First-principles data

Within r2SCAN on r2SCAN+rVV10 geometries, the reaction Si-N + H2S → Si-SH + H-N of one molecule with one Si-N bond in amorphous Si2N2O (at one 1.69 Å bond picked as typical, with the attacked Si bonded to 3 N and 1 O, and the leaving N to 3 Si at angles of 121° and 139° to the bond) (remark: the same calculation in r2SCAN+rVV10 missed its lab check on reaction energies; a learned potential made the glass; other bonds change too; the attacked bond doesn't fully break) is found to have an E(product) − E(empty glass) − E(free molecule) of 2.37 eV. the reaction SiH3Cl* → SiH2Cl* + H* on Si-terminated MnP-type RhSi(011) (axes b < a < c) precovered with 4.4 PF3 per nm² (1.58 nm² cell) was studied in optB88-vdW//rev-vdW-DF2 (remark: not checked against measurements; an adsorbed state may be short-lived), where its ΔE_r (each adsorbed species calculated separately) equals -0.37 eV. Within r2SCAN+rVV10//rev-vdW-DF2, the reaction CHC* → C2* + H* on Si/Ti-terminated C54-TiSi2(131) (axes a < b < c) (remark: not checked against measurements) is found to have a ΔE_r (each adsorbed species calculated separately) of 0.16 eV. *Hf(NH)Cl3 → *Hf(NH)Cl2 + *Cl on the Hf/N-terminated HfN(100) facet was studied in r2SCAN+rVV10//rev-vdW-DF2 (remark: this method puts whole depositions too far uphill), where its ΔE_r (each adsorbed species calculated separately) equals 0.63 eV. Within r2SCAN+rVV10//rev-vdW-DF2, *SiFI2 → *SiFI + *I on the Si/Ti-terminated Ti5Si3(0001) facet (remark: not checked against measurements; run without spin, with rev-vdW-DF2's change with spin added; the program warned about an electronic state) is found to have a ΔE_r (each adsorbed species calculated separately) of -1.46 eV. the reaction CH3C(O)2CHC(CH)O* + O* → CH3C(O)2CHC(C)O* + OH* on Ir(100) was studied in r2SCAN+rVV10//rev-vdW-DF2 (remark: not checked against measurements), where its ΔE_r (each adsorbed species calculated separately) equals -0.01 eV. The reaction CH3* + H* → CH4(g) (recombinative desorption) at the two atoms of one dimer (Ge-CH3 and Ge-H) on otherwise Cl-covered Ge(001)-2×1 (2.56 nm² cell) was studied in rev-vdW-DF2//r2SCAN+rVV10 (remark: not checked against measurements), where its energy change of reaction, final state = separated products equals 0.74 eV, its reaction energy with products still adsorbed equals 0.51 eV and its desorption energy of the gaseous product equals 0.23 eV. Within HSE06-D3(BJ)//r2SCAN+rVV10, the etch step (*N)SiF3 + HF(g) + HF(g) → *NH + HF(g) + SiF4(g) (HF breaking the last Si-N back bond, with a second HF as the proton's relay; once the site has reacted with 2 HF; the site also has a dative bond) on β-Si3N4(0001) surface with 6.0 NH2 and 6.0 NH groups per nm² (cell area 1.50 nm²) (remark: not checked against measurements; the reference surface relaxed to a lower form) is found to have a reaction energy from the separated reactants to the separated products of -0.48 eV, an energy of reaction from the isolated reactants to the adsorbed products, without desorption of -1.82 eV and an energy change on desorption of both gaseous products of 1.34 eV. The reaction Y-O + H2 → Y-H + H-O of one molecule with one Y-O bond in Y2O3 with an amorphous structure (one bond chosen for a low-lying TS, d(Y–O) = 2.29 Å, ∠Y–O–Y = 104° and 151° from this bond, 6 O on the attacked Y, 3 Y on the leaving O) was studied in rev-vdW-DF2 on r2SCAN+rVV10 geometries (remark: the same calculation in r2SCAN+rVV10 missed its lab check on reaction energies; a learned potential made the glass; other bonds change too; the search is unsure in glasses with a metal; the attacked bond doesn't fully break), where its E(product) − E(empty glass) − E(free molecule) equals 0.12 eV. Within rev-vdW-DF2//r2SCAN+rVV10, the reaction O-H* + InMe2(dmp) → O-InMe2* + NMe2Pr (first ligand exchange; dmp = 3-dimethylaminopropyl) on bixbyite In2O3(111) with a bridging hydroxyl coverage of 3.4 OH/nm² (surface supercell of 1.78 nm²) (remark: not checked against measurements) is found to have a reaction energy from separated reactants to separated products of -0.72 eV, a best-site reaction energy including product desorption, from separated reactants to separated products (best of the sites found) of -1.27 eV, an energy of reaction from isolated reactants to adsorbed products, before any product desorbs of -1.39 eV and a desorption energy of the gaseous product of 0.67 eV. Within rev-vdW-DF2//r2SCAN+rVV10, the etch step CCl4(g) → C (on 5 W) + 4 Cl (each on 2 W) (CCl4 breaking its C-Cl bond) on bare tetragonal W2N(001), of the β-Mo2N type (cell area 1.46 nm²) (remark: not checked against measurements; its electronic state is in doubt; the surface is metastable, as it has a lower form) is found to have a reaction energy with the separated reactants as the zero of energy of -10.31 eV. Within optB88-vdW//rev-vdW-DF2, the reaction CHCHCCHO* + O* → CHCHCCO* + OH* on Rh(100) (remark: not checked against measurements) is found to have a ΔE_r (each adsorbed species calculated separately) of 0.16 eV. the reaction Mo((CH3)3CN)2(N(CH3)2)* → Mo((CH3)3CN)2* + N(CH3)2* on Mo/Si-terminated tetragonal MoSi2(110) was studied in RPBE//rev-vdW-DF2 (remark: this method puts whole depositions too far uphill), where its ΔE_r (each adsorbed species calculated separately) equals -0.31 eV. The reaction Hf-O + H2 → Hf-H + H-O of one molecule with one Hf-O bond in Hf2Si2O5N2 with an amorphous structure (for one typical 2.11 Å bond joining the target Hf (neighbors: 4 O, 2 N) to the leaving O (neighbors: 1 Si, 2 Hf, angles to this bond 97° and 100°)) was studied in rev-vdW-DF2 on r2SCAN+rVV10 geometries (remark: the same calculation in r2SCAN+rVV10 missed its lab check on reaction energies; a learned potential made the glass; other bonds change too; the search is unsure in glasses with a metal; the search may have missed a lower form), where its E(product) − E(empty glass) − E(free molecule) equals 2.23 eV. the reaction SiH3F* → SiH3* + F* on Ni/Si-terminated NiSi(010) (axes b < a < c) was studied in optB88-vdW//rev-vdW-DF2 (remark: not checked against measurements; a pose with a barely broken bond is lower), where its ΔE_r (each adsorbed species calculated separately) equals -0.50 eV. H–P bond scission of PH* to H* + P* over Pt(111) was studied in optB88-vdW//rev-vdW-DF2 (remark: not checked against measurements), where its ΔE_r (each adsorbed species calculated separately) equals -0.45 eV. the reaction N2O* → N2* + O* on Mo(110) precovered with 8.9 Cl per nm² (1.12 nm² cell) was studied in rev-vdW-DF2 (remark: not checked against measurements; the layer rearranges into a higher form than its reference, and a lower one may exist; an adsorbed state may be short-lived), where its ΔE_r (each adsorbed species calculated separately) equals -2.74 eV. The reaction Si-O + H2S → Si-SH + H-O of one molecule with one Si-O bond in HfSiO4 with an amorphous structure (lowest located in a site search for this bond type) was studied in r2SCAN on r2SCAN+rVV10 geometries (remark: the same calculation in r2SCAN+rVV10 missed its lab check on reaction energies; a learned potential made the glass; the search is unsure in glasses with a metal; the attacked bond doesn't fully break), where its E(product) − E(empty glass) − E(free molecule) equals 0.15 eV. the reaction acac* → CH3C(CH)O* + CH3CO* on Al/Cu-terminated η2-CuAl(001) (axes b < c < a) (acac: acetylacetonate) was studied in rev-vdW-DF2 (remark: not checked against measurements), where its ΔE_r (each adsorbed species calculated separately) equals 0.01 eV. Within HSE06-D3(BJ)//r2SCAN+rVV10, the reaction N2H4(g) + H* → N2H3* + H2(g) (exchange with a surface group; the molecule's H atom bonds to the surface group's H atom, and the rest of the molecule stays on the surface) at a surface Al atom on hydrogen-covered AlN(0001) (H atop 3 of 4 outermost atoms, 1.00 nm² lateral cell) (remark: not checked against measurements; other bonds change too) is found to have a reaction energy from separated reactants to separated products of -3.08 eV, an E(adsorbed products before desorption) − E(separated reactants) of -3.46 eV and a desorption energy of the gas-phase product of 0.37 eV. Within HSE06-D3(BJ)//r2SCAN+rVV10, the ligand transfer F* + Al(NMe2)3 → NMe2* + AlF(NMe2)2, which hands NMe2 to a top Li atom (originally bonded to 5 F) on LiF(100) facet (cell area 1.18 nm²) (remark: not checked against measurements; a surface atom is also pulled from its site) is found to have an energy of reaction from the isolated reactants to the adsorbed products, without desorption of 0.22 eV. Within rev-vdW-DF2//r2SCAN+rVV10, the ligand transfer F* + Sn(acac)2 → acac* + SnF(acac), which hands acac to the added Al atom (originally bonded to 5 F) on α-AlF3(01-12) with an added AlF3 monomer (cell area 1.92 nm²) (remark: not checked against measurements; the product has a lower form) is found to have a reaction energy from the most strongly bound state found to the separated products of 2.33 eV. Within optB88-vdW//rev-vdW-DF2, *RuH2(PF3)2 → *RuH(PF3)2 + *H on the Al/Ru-terminated RuAl(110) facet (remark: this method puts whole depositions too far uphill; a bond is so stretched that an adsorbate may be little more than its pieces; a ligand is bound by another atom than usual) is found to have a ΔE_r (each adsorbed species calculated separately) of 0.01 eV. Within r2SCAN on r2SCAN+rVV10 geometries, the reaction Nb-O + H2S → Nb-SH + H-O of one molecule with one Nb-O bond in Nb2O5 with an amorphous structure (for cleavage of one 2.01 Å bond selected for a low transition-state energy, where the attacked Nb has 5 O neighbors and the departing O has 2 Nb neighbors, with an Nb–O–Nb angle of 151°) (remark: the same calculation in r2SCAN+rVV10 missed its lab check on reaction energies; a learned potential made the glass; other bonds change too; the search is unsure in glasses with a metal; the attacked bond doesn't fully break) is found to have an E(product) − E(empty glass) − E(free molecule) of -0.10 eV. the reaction Al(dmap)Cl2* → Al(dmap)Cl* + Cl* on Al-terminated Ni2Al3(10-11) (dmap: 1-dimethylamino-2-propoxide) was studied in rev-vdW-DF2 (remark: this method puts whole depositions too far uphill), where its ΔE_r (each adsorbed species calculated separately) equals -0.39 eV. Within optB88-vdW//rev-vdW-DF2, the reaction N2H4* → NH2NH* + H* on Ru(10-15) precovered with 2.2 tmm per nm² (1.35 nm² cell, tmm: trimethylenemethane) (remark: not checked against measurements; the layer rearranges into a lower form than its reference; the layer has a lower arrangement that the search missed; the search may have missed a lower arrangement of the layer) is found to have a ΔE_r (each adsorbed species calculated separately) of -0.45 eV. Within RPBE//rev-vdW-DF2, the reaction CuCl* → Cu* + Cl* on Al-terminated θ-CuAl2(001) precovered with 19.2 H per nm² (A = 1.46 nm²) (remark: this method puts whole depositions too far uphill; the surface itself rearranges) is found to have a ΔE_r (each adsorbed species calculated separately) of -0.01 eV. Within r2SCAN+rVV10//rev-vdW-DF2, formation of cyclo[C(CH2CH3)(Si)CHCHCHCH]* and I* from cyclo[C(CH2CH3)(SiI)CHCHCHCH]* on the CoSi2(110) facet with Co/Si termination (remark: not checked against measurements) is found to have a ΔE_r (each adsorbed species calculated separately) of -0.42 eV. The reaction H* + Br* → HBr(g) (recombinative desorption) at neighbouring atoms of two dimers in one row (Ge-H and Sn-Br) on otherwise clean Ge(001)-2×1 (2.56 nm² cell) was studied in r2SCAN+rVV10 (remark: not checked against measurements), where its energy change of reaction, final state = separated products equals 1.87 eV. the reaction Hf(MeCp)2(CH3)* → Hf(MeCp)(CH3)* + (MeCp)* on Si-terminated HfSi(210) (axes b < c < a) was studied in optB88-vdW//rev-vdW-DF2 (remark: this method puts whole depositions too far uphill), where its ΔE_r (each adsorbed species calculated separately) equals -0.46 eV. Within rev-vdW-DF2, the reaction ZrCpCl2* + Al(CH3)2Cl2* → Zr(CH3)CpCl2* + Al(CH3)Cl2* on Al-terminated D023-ZrAl3(110) (remark: this method puts whole depositions too far uphill) is found to have a ΔE_r (each adsorbed species calculated separately) of 0.05 eV. Within r2SCAN+rVV10, the etch step (*Ge)2(*SiH)Ge• + XeF2(g) → (*Ge)2(*SiH)GeF + XeF(g) (the dangling bond taking F from XeF2) on H-covered Si0.5Ge0.5(100) surface (2×1, 1 H on each dimer atom) (in-plane cell area of 1.22 nm²) (remark: not checked against measurements; one random arrangement of the alloy; other bonds change too) is found to have a ΔE_rxn from isolated reactants to adsorbed products (before desorption) of -5.43 eV.